Relaxed structures from a DFT study of Be on Al's site at the threading edge (a-type) dislocation in AlN (P63mc)

They can include metastable forms and reference structures, such as a clean host or a free molecule. Learned potentials proposed many of the starting structures, and made any amorphous part.

The defect in the dipole's cell (Al339BeN340, charge -1), relaxed in r2SCAN:
680
Lattice="26.4386 0 -0.0002 1.6211 26.9622 -0.0001 0 0 9.9566" pbc="T T T"
Al 20.937 19.043 0.003
Al 23.45 19.022 0.004
Be 8.976 19.668 0.007
Al 20.371 21.89 0.014
Al 23.946 21.862 0.007
N 8.98 9.061 1.823
N 22.189 16.23 1.844
N 8.975 19.677 1.823
N 18.92 0.208 1.9
N 22.188 0.18 1.899
N 15.624 0.344 1.901
N 25.481 0.264 1.899
N 2.368 0.421 1.898
N 12.3 0.539 1.901
N 5.696 0.587 1.899
N 8.997 0.648 1.901
N 20.569 2.833 1.897
N 23.809 2.846 1.897
N 0.641 2.941 1.898
N 17.324 2.905 1.898
N 3.958 3.103 1.9
N 14.034 3.06 1.901
N 7.323 3.302 1.903
N 10.68 3.279 1.903
N 19.007 5.523 1.895
N 22.189 5.489 1.894
N 25.381 5.533 1.895
N 15.803 5.636 1.9
N 2.167 5.656 1.9
N 12.529 5.842 1.907
N 5.463 5.871 1.908
N 8.985 6.245 1.933
N 20.658 8.191 1.886
N 23.725 8.192 1.886
N 17.613 8.285 1.886
N 26.778 8.29 1.886
N 3.334 8.478 1.882
N 14.625 8.465 1.883
N 11.751 8.738 1.859
N 6.204 8.765 1.858
N 22.191 10.885 1.877
N 19.209 10.955 1.878
N 25.176 10.952 1.878
N 1.68 11.143 1.879
N 16.27 11.142 1.88
N 4.584 11.389 1.872
N 13.367 11.377 1.873
N 7.482 11.628 1.857
N 10.477 11.622 1.858
N 20.716 13.608 1.868
N 23.665 13.602 1.867
N 17.806 13.817 1.877
N 26.578 13.807 1.876
N 3.049 14.045 1.876
N 14.898 14.045 1.877
N 5.98 14.249 1.868
N 11.972 14.247 1.869
N 8.978 14.316 1.866
N 19.331 16.473 1.87
N 25.05 16.453 1.868
N 1.508 16.706 1.877
N 16.433 16.718 1.878
N 4.457 16.893 1.874
N 13.489 16.899 1.874
N 7.463 16.987 1.867
N 10.488 16.988 1.867
N 20.906 19.131 1.857
N 23.479 19.114 1.856
N 18.074 19.374 1.877
N 26.298 19.351 1.875
N 2.835 19.522 1.879
N 15.102 19.541 1.88
N 5.886 19.637 1.874
N 12.06 19.648 1.875
N 23.932 21.833 1.905
N 20.397 21.856 1.905
N 27.318 22.047 1.897
N 17.033 22.088 1.898
N 4.151 22.21 1.89
N 13.783 22.246 1.891
N 7.37 22.305 1.884
N 10.58 22.319 1.884
N 22.169 24.472 1.903
N 25.494 24.541 1.902
N 18.845 24.588 1.903
N 2.397 24.717 1.897
N 15.517 24.79 1.898
N 5.705 24.873 1.894
N 12.234 24.927 1.895
N 8.976 24.955 1.893
Al 7.469 18.788 2.427
Al 10.481 18.79 2.428
Al 22.193 20.658 2.374
Al 25.723 21.082 2.45
Al 8.977 21.429 2.424
Al 18.933 2.014 2.476
Al 22.19 1.985 2.476
Al 15.651 2.148 2.477
Al 25.461 2.062 2.477
Al 2.331 2.213 2.477
Al 12.326 2.345 2.477
Al 5.669 2.388 2.477
Al 8.998 2.462 2.477
Al 20.589 4.631 2.479
Al 23.794 4.642 2.479
Al 0.581 4.734 2.48
Al 17.38 4.703 2.479
Al 3.855 4.892 2.482
Al 14.128 4.856 2.481
Al 7.223 5.097 2.499
Al 10.787 5.071 2.503
Al 19.104 7.319 2.483
Al 22.192 7.284 2.482
Al 25.284 7.328 2.483
Al 1.91 7.448 2.485
Al 16.049 7.431 2.484
Al 4.902 7.637 2.486
Al 13.06 7.615 2.486
Al 7.717 7.944 2.495
Al 10.228 7.92 2.491
Al 20.68 9.981 2.481
Al 23.702 9.982 2.481
Al 17.682 10.082 2.482
Al 26.705 10.085 2.482
Al 3.217 10.279 2.479
Al 14.736 10.268 2.479
Al 6.114 10.542 2.474
Al 11.838 10.522 2.474
Al 8.978 10.765 2.472
Al 19.206 12.739 2.479
Al 22.189 12.663 2.478
Al 25.175 12.735 2.479
Al 1.667 12.942 2.477
Al 16.281 12.944 2.477
Al 4.579 13.181 2.474
Al 13.37 13.173 2.474
Al 7.496 13.386 2.474
Al 10.458 13.381 2.474
Al 20.701 15.371 2.475
Al 23.675 15.364 2.475
Al 17.808 15.612 2.476
Al 26.574 15.599 2.476
Al 3.044 15.842 2.474
Al 14.9 15.845 2.475
Al 5.992 16.032 2.47
Al 11.957 16.031 2.47
Al 8.976 16.097 2.468
Al 22.187 17.96 2.455
Al 24.961 18.235 2.468
Al 19.417 18.261 2.469
Al 1.407 18.501 2.475
Al 16.529 18.516 2.476
Al 4.404 18.682 2.469
Al 13.538 18.689 2.47
Al 18.622 21.113 2.451
Al 2.579 21.293 2.465
Al 15.346 21.316 2.466
Al 5.799 21.412 2.463
Al 12.146 21.425 2.464
Al 23.845 23.633 2.464
Al 20.486 23.655 2.464
Al 27.213 23.83 2.47
Al 17.129 23.876 2.47
Al 4.092 23.991 2.47
Al 13.838 24.032 2.471
Al 7.36 24.081 2.468
Al 10.593 24.097 2.468
Al 22.17 26.291 2.472
Al 25.47 26.347 2.473
Al 18.869 26.398 2.473
Al 2.361 26.506 2.474
Al 15.545 26.589 2.473
Al 5.685 26.662 2.473
Al 8.977 26.749 2.472
Al 12.247 26.724 2.473
N 7.687 7.847 4.346
N 10.261 7.831 4.346
N 8.977 10.73 4.33
N 23.684 15.334 4.35
N 22.186 17.901 4.313
N 19.416 18.225 4.349
N 24.962 18.198 4.347
N 7.442 18.77 4.342
N 10.508 18.771 4.342
N 18.933 2.034 4.388
N 22.19 2.006 4.387
N 25.462 2.088 4.387
N 2.331 2.244 4.388
N 15.65 2.172 4.389
N 5.672 2.42 4.393
N 12.321 2.373 4.393
N 8.997 2.489 4.393
N 20.591 4.643 4.383
N 17.384 4.716 4.385
N 23.793 4.657 4.383
N 0.576 4.752 4.384
N 3.849 4.914 4.389
N 14.133 4.874 4.389
N 7.234 5.127 4.396
N 10.768 5.106 4.396
N 19.109 7.316 4.375
N 22.192 7.284 4.375
N 25.278 7.327 4.375
N 1.894 7.439 4.372
N 16.064 7.42 4.373
N 4.87 7.611 4.366
N 13.092 7.588 4.367
N 20.678 9.97 4.37
N 23.704 9.972 4.369
N 17.677 10.064 4.37
N 26.71 10.069 4.369
N 14.732 10.244 4.369
N 3.221 10.256 4.368
N 6.118 10.509 4.356
N 11.834 10.489 4.357
N 22.189 12.646 4.362
N 19.194 12.717 4.364
N 25.186 12.714 4.363
N 1.679 12.918 4.367
N 16.268 12.918 4.368
N 13.359 13.146 4.364
N 4.59 13.155 4.362
N 7.502 13.36 4.351
N 10.45 13.354 4.351
N 20.69 15.341 4.351
N 17.799 15.587 4.364
N 26.583 15.574 4.362
N 3.049 15.819 4.365
N 14.896 15.821 4.367
N 5.992 16.011 4.359
N 11.956 16.008 4.359
N 8.975 16.077 4.356
N 1.394 18.484 4.369
N 16.541 18.498 4.37
N 4.39 18.673 4.368
N 13.552 18.677 4.368
N 22.189 20.715 4.421
N 18.638 21.12 4.395
N 25.703 21.091 4.395
N 2.56 21.306 4.385
N 15.364 21.326 4.385
N 5.786 21.429 4.376
N 12.16 21.439 4.376
N 8.977 21.474 4.35
N 20.486 23.683 4.391
N 23.843 23.66 4.391
N 17.132 23.902 4.388
N 27.209 23.859 4.387
N 4.087 24.021 4.384
N 7.359 24.115 4.38
N 10.597 24.128 4.38
N 13.842 24.057 4.384
N 22.169 26.313 4.391
N 18.866 26.424 4.39
N 25.47 26.374 4.389
N 2.361 26.54 4.387
N 15.542 26.618 4.389
N 5.686 26.697 4.388
N 8.979 26.781 4.387
N 12.246 26.753 4.388
Al 12.538 5.849 4.942
Al 5.449 5.879 4.941
Al 8.978 6.303 4.864
Al 8.979 9.004 4.944
Al 8.975 19.678 4.943
Al 18.916 0.229 4.964
Al 22.19 0.203 4.964
Al 25.487 0.29 4.964
Al 2.374 0.448 4.964
Al 15.616 0.368 4.963
Al 5.7 0.607 4.962
Al 12.292 0.559 4.962
Al 8.995 0.664 4.961
Al 17.322 2.924 4.964
Al 20.569 2.851 4.965
Al 23.811 2.866 4.964
Al 0.643 2.964 4.963
Al 3.959 3.127 4.961
Al 14.031 3.082 4.961
Al 7.323 3.324 4.955
Al 10.677 3.304 4.954
Al 19.01 5.532 4.964
Al 22.19 5.499 4.965
Al 25.378 5.544 4.963
Al 15.811 5.644 4.959
Al 2.158 5.667 4.959
Al 20.659 8.189 4.968
Al 23.725 8.191 4.968
Al 17.615 8.278 4.968
Al 26.776 8.284 4.968
Al 14.63 8.449 4.967
Al 3.329 8.464 4.967
Al 6.209 8.729 4.958
Al 11.747 8.704 4.957
Al 19.2 10.942 4.97
Al 22.191 10.876 4.97
Al 25.184 10.94 4.969
Al 1.692 11.127 4.967
Al 16.258 11.124 4.967
Al 4.598 11.369 4.964
Al 13.353 11.356 4.964
Al 7.494 11.604 4.961
Al 10.463 11.597 4.96
Al 20.707 13.589 4.97
Al 23.673 13.584 4.969
Al 17.79 13.797 4.967
Al 26.594 13.788 4.966
Al 3.068 14.027 4.965
Al 14.878 14.025 4.965
Al 5.997 14.236 4.963
Al 11.954 14.233 4.963
Al 8.977 14.31 4.959
Al 22.189 16.201 4.964
Al 19.325 16.445 4.965
Al 25.055 16.425 4.965
Al 1.518 16.687 4.967
Al 16.423 16.698 4.968
Al 4.47 16.882 4.965
Al 13.476 16.886 4.965
Al 7.468 16.996 4.958
Al 10.482 16.997 4.958
Al 20.938 19.043 4.981
Al 23.45 19.022 4.983
Al 18.101 19.347 4.975
Al 26.269 19.325 4.974
Al 2.827 19.513 4.97
Al 15.108 19.53 4.97
Al 5.899 19.63 4.961
Al 12.047 19.639 4.961
Al 20.371 21.89 4.993
Al 23.946 21.862 4.986
Al 17.03 22.104 4.969
Al 27.319 22.067 4.968
Al 4.157 22.223 4.963
Al 7.386 22.308 4.958
Al 10.565 22.32 4.958
Al 13.776 22.254 4.963
Al 22.168 24.494 4.965
Al 18.835 24.612 4.965
Al 25.501 24.567 4.965
Al 2.404 24.742 4.965
Al 15.508 24.81 4.964
Al 5.713 24.891 4.963
Al 12.226 24.94 4.963
Al 8.978 24.968 4.961
N 11.751 8.738 6.838
N 6.204 8.765 6.836
N 8.98 9.062 6.802
N 7.482 11.63 6.835
N 10.477 11.623 6.836
N 20.715 13.608 6.846
N 23.665 13.602 6.846
N 11.971 14.249 6.848
N 5.981 14.252 6.847
N 8.978 14.319 6.842
N 22.189 16.23 6.822
N 19.331 16.473 6.848
N 25.05 16.453 6.846
N 7.464 17 6.846
N 10.486 17.001 6.847
N 20.906 19.13 6.836
N 23.48 19.114 6.835
N 8.975 19.678 6.824
N 18.92 0.207 6.878
N 22.188 0.18 6.878
N 15.624 0.344 6.879
N 25.481 0.263 6.877
N 2.369 0.42 6.877
N 12.299 0.538 6.879
N 5.697 0.587 6.878
N 8.997 0.648 6.879
N 20.569 2.833 6.875
N 23.809 2.846 6.875
N 0.641 2.941 6.877
N 17.324 2.905 6.877
N 3.958 3.103 6.878
N 14.034 3.06 6.879
N 7.323 3.302 6.881
N 10.68 3.279 6.881
N 19.007 5.523 6.873
N 22.189 5.488 6.872
N 25.381 5.533 6.874
N 15.803 5.636 6.878
N 2.167 5.656 6.878
N 12.528 5.842 6.885
N 5.463 5.871 6.886
N 8.985 6.245 6.911
N 20.658 8.191 6.864
N 23.725 8.192 6.864
N 17.613 8.285 6.865
N 26.778 8.29 6.864
N 3.334 8.479 6.86
N 14.625 8.465 6.861
N 22.191 10.885 6.856
N 19.209 10.955 6.857
N 25.176 10.952 6.856
N 1.68 11.143 6.858
N 16.269 11.142 6.859
N 4.584 11.39 6.851
N 13.367 11.378 6.852
N 17.806 13.817 6.856
N 26.578 13.807 6.854
N 3.049 14.045 6.854
N 14.897 14.045 6.855
N 1.509 16.706 6.856
N 16.432 16.718 6.857
N 4.458 16.894 6.852
N 13.487 16.899 6.852
N 18.073 19.374 6.855
N 26.299 19.35 6.853
N 2.838 19.522 6.857
N 15.098 19.541 6.859
N 5.898 19.633 6.853
N 12.048 19.644 6.854
N 23.933 21.833 6.884
N 20.397 21.856 6.884
N 27.319 22.047 6.875
N 17.032 22.087 6.876
N 4.153 22.209 6.866
N 13.781 22.245 6.867
N 7.38 22.298 6.862
N 10.57 22.312 6.862
N 22.169 24.472 6.882
N 25.494 24.541 6.88
N 18.844 24.588 6.881
N 2.398 24.716 6.875
N 15.516 24.789 6.876
N 5.707 24.871 6.873
N 12.232 24.925 6.874
N 8.976 24.954 6.871
Al 8.976 16.1 7.45
Al 22.187 17.96 7.434
Al 24.961 18.235 7.447
Al 19.417 18.261 7.447
Al 22.193 20.658 7.353
Al 18.622 21.113 7.43
Al 25.724 21.082 7.429
Al 2.58 21.293 7.444
Al 15.345 21.316 7.446
Al 5.801 21.411 7.446
Al 12.144 21.424 7.447
Al 23.845 23.633 7.443
Al 20.486 23.655 7.442
Al 27.214 23.83 7.448
Al 17.129 23.876 7.448
Al 4.093 23.99 7.45
Al 18.933 2.014 7.455
Al 22.19 1.985 7.455
Al 15.651 2.147 7.455
Al 25.462 2.062 7.455
Al 2.331 2.212 7.456
Al 12.325 2.345 7.456
Al 5.669 2.388 7.456
Al 8.997 2.461 7.455
Al 20.589 4.631 7.457
Al 23.794 4.642 7.458
Al 0.581 4.734 7.458
Al 17.38 4.703 7.458
Al 3.855 4.892 7.46
Al 14.128 4.856 7.46
Al 7.222 5.097 7.478
Al 10.787 5.071 7.482
Al 19.104 7.319 7.461
Al 22.192 7.284 7.46
Al 25.284 7.328 7.461
Al 1.91 7.448 7.463
Al 16.049 7.432 7.463
Al 4.902 7.637 7.464
Al 13.06 7.615 7.464
Al 7.717 7.944 7.473
Al 10.228 7.921 7.47
Al 20.68 9.981 7.46
Al 23.703 9.982 7.46
Al 17.682 10.082 7.46
Al 26.706 10.085 7.46
Al 3.217 10.28 7.457
Al 14.736 10.269 7.457
Al 6.115 10.543 7.453
Al 11.837 10.523 7.452
Al 8.978 10.766 7.451
Al 19.206 12.739 7.457
Al 22.189 12.663 7.456
Al 25.175 12.735 7.457
Al 1.668 12.942 7.456
Al 16.28 12.944 7.456
Al 4.58 13.183 7.453
Al 13.369 13.174 7.453
Al 7.497 13.387 7.453
Al 10.457 13.382 7.453
Al 20.7 15.371 7.454
Al 23.675 15.364 7.453
Al 17.807 15.613 7.455
Al 26.575 15.599 7.454
Al 3.046 15.843 7.454
Al 14.899 15.845 7.454
Al 5.995 16.036 7.454
Al 11.954 16.035 7.454
Al 1.408 18.501 7.454
Al 16.527 18.516 7.455
Al 4.408 18.683 7.453
Al 13.534 18.69 7.454
Al 7.469 18.788 7.487
Al 10.481 18.79 7.488
Al 8.976 21.43 7.488
Al 13.837 24.031 7.45
Al 7.362 24.077 7.452
Al 10.591 24.093 7.453
Al 22.17 26.291 7.45
Al 25.47 26.347 7.451
Al 18.868 26.397 7.451
Al 2.361 26.506 7.453
Al 15.544 26.588 7.452
Al 5.686 26.66 7.453
Al 8.977 26.748 7.453
Al 12.246 26.723 7.453
N 4.87 7.611 9.344
N 13.092 7.588 9.345
N 7.688 7.847 9.324
N 10.261 7.831 9.324
N 20.678 9.971 9.348
N 23.704 9.972 9.348
N 17.677 10.064 9.348
N 26.71 10.069 9.347
N 14.732 10.245 9.347
N 3.221 10.257 9.346
N 6.118 10.509 9.334
N 11.834 10.489 9.335
N 8.977 10.73 9.309
N 22.189 12.646 9.34
N 19.194 12.717 9.342
N 25.187 12.714 9.342
N 1.681 12.919 9.345
N 16.267 12.919 9.346
N 13.356 13.148 9.342
N 4.593 13.157 9.341
N 7.503 13.36 9.329
N 10.449 13.354 9.329
N 20.689 15.341 9.329
N 23.684 15.335 9.328
N 17.797 15.587 9.342
N 26.585 15.575 9.341
N 3.053 15.822 9.345
N 14.892 15.823 9.346
N 6.002 16.018 9.339
N 11.946 16.016 9.34
N 8.975 16.074 9.331
N 22.186 17.901 9.291
N 19.414 18.226 9.328
N 24.964 18.198 9.325
N 1.398 18.485 9.348
N 16.537 18.499 9.349
N 4.401 18.677 9.348
N 13.541 18.682 9.348
N 18.933 2.034 9.366
N 22.19 2.006 9.365
N 25.462 2.088 9.365
N 2.332 2.243 9.366
N 15.65 2.172 9.368
N 5.673 2.418 9.371
N 12.321 2.372 9.371
N 8.997 2.487 9.372
N 20.591 4.643 9.361
N 17.384 4.716 9.363
N 23.793 4.657 9.361
N 0.577 4.751 9.363
N 3.849 4.913 9.367
N 14.133 4.873 9.368
N 7.234 5.127 9.375
N 10.768 5.105 9.374
N 19.109 7.316 9.353
N 22.192 7.284 9.353
N 25.279 7.327 9.353
N 1.895 7.439 9.351
N 16.063 7.42 9.351
N 7.49 18.799 9.363
N 10.459 18.8 9.363
N 22.189 20.715 9.399
N 18.637 21.12 9.373
N 25.704 21.091 9.373
N 2.561 21.307 9.363
N 15.363 21.326 9.363
N 5.784 21.43 9.352
N 8.978 21.422 9.371
N 12.162 21.44 9.352
N 20.485 23.683 9.369
N 23.843 23.66 9.369
N 17.132 23.902 9.366
N 27.209 23.859 9.365
N 4.087 24.02 9.362
N 7.361 24.103 9.361
N 10.595 24.117 9.36
N 13.843 24.056 9.362
N 22.169 26.313 9.369
N 18.866 26.423 9.368
N 25.471 26.374 9.367
N 2.361 26.54 9.365
N 15.542 26.618 9.368
N 5.688 26.693 9.366
N 12.245 26.75 9.367
N 8.979 26.776 9.366
Al 8.978 6.303 9.842
Al 18.916 0.229 9.942
Al 22.19 0.203 9.942
Al 25.487 0.29 9.942
Al 2.375 0.446 9.942
Al 15.616 0.368 9.941
Al 5.7 0.604 9.94
Al 12.291 0.557 9.94
Al 8.994 0.661 9.939
Al 17.322 2.924 9.942
Al 20.569 2.851 9.943
Al 23.811 2.865 9.942
Al 0.644 2.963 9.941
Al 3.959 3.126 9.939
Al 14.03 3.082 9.939
Al 7.323 3.323 9.933
Al 10.677 3.303 9.933
Al 19.01 5.532 9.942
Al 22.19 5.499 9.943
Al 25.378 5.544 9.942
Al 15.811 5.644 9.938
Al 2.158 5.667 9.937
Al 12.538 5.849 9.92
Al 5.449 5.879 9.919
Al 20.659 8.189 9.946
Al 23.725 8.191 9.946
Al 17.614 8.278 9.946
Al 26.776 8.285 9.946
Al 14.629 8.45 9.945
Al 3.329 8.465 9.945
Al 6.209 8.73 9.936
Al 11.747 8.704 9.935
Al 8.979 9.004 9.922
Al 19.2 10.942 9.948
Al 22.191 10.876 9.948
Al 25.184 10.94 9.948
Al 1.692 11.127 9.945
Al 16.257 11.125 9.945
Al 4.599 11.37 9.942
Al 13.352 11.357 9.942
Al 7.494 11.605 9.939
Al 10.463 11.598 9.939
Al 20.706 13.589 9.948
Al 23.673 13.584 9.948
Al 17.789 13.797 9.945
Al 26.595 13.788 9.945
Al 3.07 14.028 9.943
Al 14.876 14.027 9.943
Al 6.001 14.243 9.94
Al 11.951 14.239 9.94
Al 8.977 14.314 9.938
Al 22.189 16.201 9.942
Al 19.324 16.445 9.943
Al 25.057 16.425 9.944
Al 1.521 16.688 9.945
Al 16.42 16.699 9.946
Al 4.478 16.887 9.942
Al 13.467 16.891 9.942
Al 7.486 17.025 9.933
Al 10.463 17.026 9.933
Al 2.835 19.514 9.947
Al 15.1 19.531 9.948
Al 5.933 19.632 9.936
Al 12.011 19.641 9.937
Al 17.029 22.104 9.947
Al 27.32 22.066 9.946
Al 4.161 22.22 9.942
Al 7.404 22.276 9.934
Al 10.547 22.288 9.934
Al 13.772 22.252 9.941
Al 22.168 24.494 9.943
Al 18.835 24.612 9.944
Al 25.501 24.566 9.943
Al 2.405 24.741 9.943
Al 15.507 24.809 9.942
Al 5.717 24.883 9.941
Al 12.222 24.933 9.94
Al 8.977 24.958 9.938
Al 18.099 19.347 9.953
Al 26.271 19.325 9.952
